DFT results

formula  symmetry  system  theory  remark  result
monoclinic HfO2  P21/c  F_{O}, energetically preferred configuration in each charge state  HSE06  not checked against measurements  ΔE^f (q = -1, E_F = E_v, hydrostatic, ΔV/V_0 = -1.5%) 95 meV; ΔE^f (q = -1, E_F = E_v, hydrostatic, ΔV/V_0 = +1.5%) -71 meV; ΔE_form (-2% biaxial strain, (001) plane, q = -1, E_F at VBM) 231 meV; ΔE_form (+2% biaxial strain, (001) plane, q = -1, E_F at VBM) -216 meV; ΔE_f (q = -1, E_F = E_VBM) at -1% strain under uniaxial stress along [100] 90 meV; ΔE_f (q = -1, E_F = E_VBM) at +1% strain under uniaxial stress along [100] -87 meV
diamond cubic Si  Fd-3m  Li_{i}–Zn_{Si}, energetically preferred configuration in each charge state  HSE06  -  ΔE_f (q = 0) at a hydrostatic volume change ΔV/V_0 = -1.5% 76 meV; ΔE_f (q = 0) at a hydrostatic volume change ΔV/V_0 = +1.5% -77 meV; E_f(ε) − E_f(0) for charge state q = 0, biaxial strain ε = -2% in the (001) plane, most favorable orientation 53 meV; E_f(ε) − E_f(0) for charge state q = 0, biaxial strain ε = +2% in the (001) plane, most favorable orientation -188 meV; change in defect formation energy at -1% strain under uniaxial stress along [110] for charge state 0, most favorable orientation -24 meV; change in defect formation energy at +1% strain under uniaxial stress along [110] for charge state 0, most favorable orientation -58 meV
wurtzite GaN  P63mc  Be on Ga's site, in its lowest form at each charge  HSE06  not checked against measurements  ΔE^f (q = -1, E_F = E_v, hydrostatic, ΔV/V_0 = -1.5%) -134 meV; ΔE^f (q = -1, E_F = E_v, hydrostatic, ΔV/V_0 = +1.5%) 124 meV; ΔE_form (-2% biaxial strain, (001) plane, q = -1, E_F at VBM) -357 meV; ΔE_form (+2% biaxial strain, (001) plane, q = -1, E_F at VBM) 157 meV; ΔE_f (q = -1, E_F = E_VBM) at -1% strain under uniaxial stress along [100] -94 meV; ΔE_f (q = -1, E_F = E_VBM) at +1% strain under uniaxial stress along [100] 17 meV
β-Ga2O3  C2/m  O_{i}–Ge_{Ga}, energetically preferred configuration in each charge state  HSE06  not checked against measurements  ΔE^f (q = -1, E_F = E_v, hydrostatic, ΔV/V_0 = -1.5%) 184 meV; ΔE^f (q = -1, E_F = E_v, hydrostatic, ΔV/V_0 = +1.5%) -185 meV; ΔE_form (+2% biaxial strain, (001) plane, q = -1, E_F at VBM) -443 meV; ΔE_f (q = -1, E_F = E_VBM) at -1% strain under uniaxial stress along [100] 4 meV; ΔE_f (q = -1, E_F = E_VBM) at +1% strain under uniaxial stress along [100] -7 meV
zinc-blende GaAs  F-43m  Cu on Ga's site next to a vacancy of As, in its lowest form at each charge  HSE06  -  ΔE^f (q = -1, E_F = E_v, hydrostatic, ΔV/V_0 = -1.5%) -106 meV; ΔE^f (q = -1, E_F = E_v, hydrostatic, ΔV/V_0 = +1.5%) 84 meV; strain-induced change in formation energy of the defect in charge state -1 with the Fermi level at the valence band maximum, most favourable orientation, (001) biaxial strain of -2% -412 meV; strain-induced change in formation energy of the defect in charge state -1 with the Fermi level at the valence band maximum, most favourable orientation, (001) biaxial strain of +2% -104 meV; change in defect formation energy at -1% strain under uniaxial stress along [110] for charge state -1, most favorable orientation, Fermi level at the VBM -177 meV; change in defect formation energy at +1% strain under uniaxial stress along [110] for charge state -1, most favorable orientation, Fermi level at the VBM -32 meV
quartz (SiO2)  P3221  Re_{Si}, energetically preferred configuration in each charge state  HSE06  the supercell may bias an open shell's anisotropy; not checked against measurements  ΔE_f (q = 0) at a hydrostatic volume change ΔV/V_0 = -1.5% 41 meV; ΔE_f (q = 0) at a hydrostatic volume change ΔV/V_0 = +1.5% -37 meV; change in defect formation energy at -2% biaxial strain in the (001) plane for charge state 0 29 meV; change in defect formation energy at +2% biaxial strain in the (001) plane for charge state 0 -8 meV; change in defect formation energy at -1% strain under uniaxial stress along [100] for charge state 0, most favorable orientation -11 meV; change in defect formation energy at +1% strain under uniaxial stress along [100] for charge state 0, most favorable orientation -32 meV
theta-Al2O3  C2/m  F on O's site next to interstitial H, in its lowest form at each charge  HSE06  the pair may not be bound; not checked against measurements  ΔE^f (q = +2, E_F = E_v, hydrostatic, ΔV/V_0 = -1.5%) 89 meV; ΔE^f (q = +2, E_F = E_v, hydrostatic, ΔV/V_0 = +1.5%) -93 meV; ΔE_form (-2% biaxial strain, (001) plane, q = +2, E_F at VBM) 219 meV; ΔE_form (+2% biaxial strain, (001) plane, q = +2, E_F at VBM) -214 meV; ΔE_f (q = +2, E_F = E_VBM) at -1% strain under uniaxial stress along [100] 20 meV; ΔE_f (q = +2, E_F = E_VBM) at +1% strain under uniaxial stress along [100] -21 meV
beta-Si3N4  -  Au_{Si}, energetically preferred configuration in each charge state  HSE06  the supercell may bias an open shell's anisotropy; not checked against measurements  ΔE^f (q = -2, E_F = E_v, hydrostatic, ΔV/V_0 = -1.5%) 347 meV; ΔE^f (q = -2, E_F = E_v, hydrostatic, ΔV/V_0 = +1.5%) -356 meV; ΔE_form (-2% biaxial strain, (001) plane, q = -2, E_F at VBM) 588 meV; ΔE_form (+2% biaxial strain, (001) plane, q = -2, E_F at VBM) -723 meV; change in defect formation energy at -1% strain under uniaxial stress along [100] for charge state -2, most favorable orientation, Fermi level at the VBM -20 meV; change in defect formation energy at +1% strain under uniaxial stress along [100] for charge state -2, most favorable orientation, Fermi level at the VBM -192 meV